formula, system, theory, remark, result
electron-attachment-induced dissociation of gaseous AsF into As⁻ and a neutral fluorine atom, -, B2GP-PLYP-D3(BJ)//ωB97X-D3(BJ), not checked against measurements, minimum energy thermochemically required for the reaction at 0 K 3.46 eV
fluorine at the coherent heterophase boundary joining the (111) plane of iridium to the (0001) plane of ruthenium, "one solute atom per 0.77 nm², with Ru strained 0.5% and 0.5% to fit a 1:1 surface-cell match at 0° rotation", r2SCAN meta-GGA, "not checked against measurements; an idealized interface, with no sites tried inside the Ru; the conductor would break within itself first", solute segregation energy to the free Ir fracture surface relative to a substitutional site in bulk Ir (negative if bound) -4.34 eV
gas-phase oxidative addition Ir(hfac)(CO) + H2 → IrH2(hfac)(CO), hfac: hexafluoroacetylacetonate, ωB97X-D3(BJ), -, "ΔS_r(T = 298 K, P = 1 bar) -118.6 J/(mol K); reaction zero-point energy change ΔE_ZPE 17.9 kJ/mol"
amorphous InGaZnO4, "O atom (bonded to 3 In at 2.05 to 2.12 Å), defect-free, quenched sample 1", r2SCAN meta-GGA, such values missed their lab check; a learned potential made the glass, oxygen-17 quadrupolar coupling C_Q 4.90 MHz; electric-field-gradient (EFG) asymmetry η 0.24